DFT results

Task: estimate the HSE06 result for PbH4O2BrCl (Cm).
Answer: CBM effective mass 0.67 m_e

Task: estimate the PBEsol result for rhombohedral Pb3MgS2Se2 (R-3m, No. 166) (remark: doubtful: the gap is so narrow that the bands may be inverted).
Answer: CBM effective mass 0.24 m_e

Q: What does HSE06 give for monoclinic BiYNa2O4 (P2/m, No. 10)?
A: The CBM effective mass is 0.47 m_e.

Task: estimate the r²SCAN result for Ti3Pt3Ge2C (I-4m2).
Answer: CBM effective mass 0.39 m_e

Q: What does HLE17 give for InSbS4 (I-4)?
A: The CBM effective mass is 0.77 m_e.

Task: estimate the r²SCAN result for tetragonal CuYOTe (P4/nmm, No. 129).
Answer: CBM effective mass 1.20 m_e

Q: What does PBEsol give for tetragonal ZnBa2O2ClBr (I4mm, No. 107)?
A: The CBM effective mass is 0.35 m_e.

Q: What does LDA give for rhombohedral GaRbCs2F6 (R-3, No. 148)?
A: The CBM effective mass is 0.44 m_e.

Task: estimate the LDA result for ScGaIn2S6 (Pm).
Answer: CBM effective mass 0.35 m_e

Task: estimate the r2SCAN+D4 result for rhombohedral Al2Ca3Te6 (R3, No. 146).
Answer: CBM effective mass 0.85 m_e

Task: estimate the HSE06 result for monoclinic HgCu2GeS2Se2 (C2, No. 5).
Answer: CBM effective mass 0.11 m_e

Task: estimate the r2SCAN+D3(BJ)-ATM result for orthorhombic ordered RbCuS0.5Se0.5 (Amm2, No. 38).
Answer: CBM effective mass 0.37 m_e

Task: estimate the BLYP result for tetragonal LaBaO2Cl (P4mm, No. 99).
Answer: CBM effective mass 0.56 m_e

Task: estimate the mTASK result for monoclinic ThAg2Na2S4 (C2/m, No. 12).
Answer: CBM effective mass 1.23 m_e

Q: What does TASK give for rhombohedral AuCsH2 (R-3m, No. 166)?
A: The CBM effective mass is 0.61 m_e.

Task: estimate the PBEsol+D3+SOC result for trigonal AsSeI (P3m1, No. 156).
Answer: CBM effective mass 0.56 m_e

Task: estimate the TM result for rhombohedral CaB2SiO6 (R-3, No. 148).
Answer: CBM effective mass 1.80 m_e

Task: estimate the r²SCAN result for rhombohedral ZnCaBr2 (R-3m, No. 166).
Answer: CBM effective mass 0.57 m_e

Task: estimate the PBEsol+D3(BJ) result for trigonal Al2Zn2Se5 (P-3m1, No. 164) (remark: doubtful: the gap is so narrow that the bands may be inverted).
Answer: CBM effective mass 0.26 m_e

Q: What does r²SCAN give for Cs2Ga2As2O (C2/m)?
A: The CBM effective mass is 0.30 m_e.

Q: What does r2SCAN+rVV10 give for orthorhombic MgAuCsTe2 (Cmme, No. 67)?
A: The CBM effective mass is 0.37 m_e.

Q: What does MVS give for tetragonal ordered Sr0.75Ba0.25S (P4/mmm, No. 123) (remark: doubtful)?
A: The CBM effective mass is 0.44 m_e.

Q: What does r²SCAN give for monoclinic YLaK2O4 (P2/m, No. 10) (remark: doubtful)?
A: The CBM effective mass is 0.75 m_e.

Q: What does PBEsol give for hexagonal AlKGe (P-6m2, No. 187) (remark: doubtful: the gap is so narrow that the bands may be inverted)?
A: The CBM effective mass is 0.30 m_e.